DFT results

| formula | space group | system | method | remark | result |
|---|---|---|---|---|---|
| Ba4GeBr4 | C2/m | (001) surface, 10.0 Å film | GAM | - | ionization potential 3.04 eV |
| In2Sb4TeSe7 | Pm | - | DFT (LDA) | - | density of states within about 0.4 eV of the Fermi level 0.373 states/eV per atom |
| (100)-oriented AgIn$_5$Sb surface | I4mm | 4.9 Å thick film | DFT-PBEsol | - | mean distance to the nearest neighbour 3.073 Å; shortest distance between two atoms 2.797 Å |
| GaAl5P6 | R3 | - | evGW0@r2SCAN | - | computed widest gap near the Fermi level 2.654 eV; computed gap between filled and empty levels 2.654 eV |
| Mo$_5$B$_2$P | I4/mcm | - | r2SCAN+SOC | - | energy of formation -0.44 eV per atom |
| Sc$_7$AlN$_8$ | R$\bar{3}$m | O substituting for N (O$_{N}$) (site 2 of 4), doped with 4.17% oxygen | DFT-r2SCAN | - | computed widest gap near the Fermi level 0.589 eV; computed gap between filled and empty levels 0.000 eV |
| Al$_6$C$_3$N$_2$ | R$\bar{3}$m | H substituting for C (H$_{C}$) (4-fold site), on 1 of 9 sublattice sites | DFT-r2SCAN | - | computed widest gap near the Fermi level 0.820 eV; computed gap between filled and empty levels 0.000 eV |
| H2Cu3O2F4 | P21/c | neutral Cu vacancy (site 2 of 2), 44-atom cell | r2SCAN+D3(BJ) | not the ground state | net spin moment of the cell 11 μB; largest spin moment on one atom 1.094 μB |
| L12 Ni$_3$Al | - | neutral C interstitial defect (C$_{i}$), supercell of 32 atoms | DFT-r2SCAN | - | density of states within about 0.4 eV of the Fermi level 0.650 states/eV per atom; spin polarisation near the Fermi level -31.58 %; net spin moment of the cell 3.401 μB; largest spin moment on one atom 0.213 μB |
| BaZnAlSi$_2$ | I$\bar{4}$m2 | - | DFT-HSE06 | - | density of states within about 0.2 eV of the Fermi level 0.333 states/eV per atom |
| Ba$_3$Cu$_6$Si$_2$Ge | C2/m | - | DFT-r2SCAN | - | volume 21.5 Å³ per atom |
| PtAu | Pmmn | - | HSE12s | - | volume 16.3 Å³ per atom |
| Ta2GaC MAX phase | P63/mmc | Si substituting for C, 1 in 8 | DFT-HSE06 | - | substitution energy 4.16 eV |
| K2MnF5 | P4/mmm | - | DFT-r2SCAN | not the ground state | volume 16.9 Å³ per atom |
| LiLa$_2$FeO$_6$ | R$\bar{3}$ | Sc substituting for Fe (Sc$_{Fe}$), on 1 of 4 sublattice sites | DFT-PBEsol | not the ground state | net spin moment of the cell 7.075 μB; largest spin moment on one atom 2.196 μB |
| Cu$_2$Al$_3$ | P$\bar{3}$m1 | Ni substituting for Al (Ni$_{Al}$) (11-fold site), on 1 of 18 sublattice sites | DFT-r2SCAN | - | density of states within about 0.4 eV of the Fermi level 0.228 states/eV per atom |